Simulation summary

## ordered Ta0.5Nb0.5W [P2/m]
DFT-PBEsol results
formation energy per atom: -0.06 eV/atom

## cesium indium selenide CsInSe [Cmcm]
DFT-PBEsol results
formation energy per atom: -0.44 eV/atom

## strontium cobalt zirconium oxide SrCo2ZrO6 [P4/mmm], P = 3 GPa
PET-MAD-S 1.6 (machine-learned potential) results
volume per atom: 10.0 Å³ per atom

## yttrium titanium oxide Y3TiO6 [P-62m], +2.25% equibiaxial strain in (0001)
DFT-r2SCAN results
unit-cell edge length a: 6.983 angstrom
c-axis lattice parameter: 4.163 angstrom
crystal density: 3.879 g/cm^3
mean NN distance: 2.068 angstrom
shortest center-to-vertex distance in the Ti coordination polyhedron: 1.903 angstrom
largest Ti–ligand distance in the first coordination shell: 2.081 angstrom